{"compound": "Ni_Mo in MoSi2(112) (tetragonal, Si-terminated, site depth 5.0 Å)", "method": "rev-vdW-DF2", "height of Ni above the clean surface's top atoms [Å]": -5.10, "displacement of Ni from the lattice site [Å]": 0.06, "distance from Ni to the nearest Si [Å]": 2.55, "Bader charge of Ni [e]": -0.20, "largest displacement of a host atom [Å]": 0.09}